Simulation summary

cubic Ba3PbO (space group Pm-3m) (same cell size and shape as Sr3PbO) was studied in GGA-PBEsol, where its mean density of states in a window of roughly ±0.2 eV centred on E_F equals 0.231 states/eV per atom, its Voigt–Reuss–Hill shear modulus equals 39.64 GPa, its E_Hill equals 102.3 GPa, its elastic modulus C12 equals 46.82 GPa, its elastic modulus C44 equals 33.04 GPa and its ν_H equals 0.291. Within GFN1-xTB (tight binding), BeTe (space group F-43m) is found to have a Voigt–Reuss–Hill shear modulus of 59.27 GPa, an E_Hill of 145.2 GPa and an energy difference ΔE with respect to the wurtzite phase of -5.81 meV atom⁻¹. TiMoGe2Si2 (space group C2) was studied in GGA-PBEsol, where its mean density of states in a window of roughly ±0.2 eV centred on E_F equals 0.456 states/eV per atom. rhombohedral ZrWTi2C4 (space group R-3m) ((0001) biaxial strain, ε = +3%) was studied in MACE-MPA-0 (machine-learned potential), where its elastic strain energy equals 27.49 meV atom⁻¹ and its mean in-plane normal stress in the tension-positive convention equals 12.92 GPa. Within rev-vdW-DF2, monoclinic SnGe3Se4 (space group Pm) ((001) biaxial strain, ε_∥ = +1.5%, ε_⊥ = 0) is found to have a mean distance to the closest neighbouring atom of 2.619 Å, a minimum first-shell distance around Sn of 2.798 Å and a longest Sn–neighbour distance in the first coordination sphere of 2.800 Å. Within PET-MAD-S 1.6 (machine-learned potential), trigonal Cs2NaBr3 (space group P-3m1) is found to have a lowest optical-branch frequency at the BZ center (negative for an imaginary mode) of 38.99 cm-1. Within LDA, orthorhombic AsNbO4 (space group Cmmm) is found to have a computed E_g (direct) of 0.471 eV. A 2D form of InTe (+0.5% in-plane uniaxial strain perpendicular to the shortest lattice vector) was studied in AM05, where its E_vac − E_VBM equals 5.30 eV. rhombohedral CdZn2S3 (space group R3) ((0001) biaxial strain, ε = -2%) was studied in PET-MAD-S 1.6 (machine-learned potential), where its elastic strain energy equals 6.814 meV atom⁻¹ and its mean in-plane normal stress in the tension-positive convention equals -2.550 GPa. Within PBE0@PBE, ZnO is found to have a computed E_g (direct) of 3.273 eV. Experimentally, it has a band gap of 3.37 eV (wurtzite). Within revTPSS, tetragonal LuPb2NbO6 (space group P4/mmm) is found to have a computed E_g (direct) of 0.753 eV. Cs2TlNiF6 (space group Fm-3m) (at 5 GPa) was studied in RPBE, where its volume per atom equals 17.7 Å³ per atom. Within PET-MAD-S 1.6 (machine-learned potential), Rb4SnS4 (space group P-43m) is found to have a Voigt–Reuss–Hill shear modulus of 11.47 GPa, an E_Hill of 28.18 GPa, an elastic modulus C11 of 38.18 GPa, an elastic modulus C12 of 6.82 GPa, an elastic modulus C44 of 9.29 GPa and a ν_H of 0.228. Within GGA-PBE, orthorhombic Mg3CdF8 (space group Amm2) (remark: doubtful: it includes the strain energy of another functional's geometry) is found to have a heat of formation of -3.14 eV atom⁻¹. hexagonal Pd2Ge (space group P6_3/mmc) was studied in LDA, where its heat of formation equals -0.43 eV atom⁻¹. Y2Sc2AlInN6 (space group P2/m) (-4.5% biaxial strain in the (001) plane) was studied in PET-OMAD-S+D3(BJ) (machine-learned potential), where its volume per atom equals 11.0 Å³ per atom.